Ga3P2As (P3m1, no. 156), neutral gallium self-interstitial (Ga_i), 48-atom supercell by r2SCAN meta-GGA -> maximum change in position of a host atom 0.210 Å
Pt14MoNb (P4/mmm, no. 123), neutral nitrogen in an interstitial position (N_i), 32-atom supercell by r2SCAN meta-GGA -> maximum change in position of a host atom 0.264 Å
Ga2SiTe (I-42d, no. 122), neutral tellurium antisite on the gallium site (Te_Ga), 64-atom supercell by r2SCAN meta-GGA -> maximum change in position of a host atom 0.486 Å
In4PAs2Sb (I-4, no. 82), neutral arsenic self-interstitial (As_i), 32-atom supercell by r2SCAN meta-GGA -> maximum change in position of a host atom 1.500 Å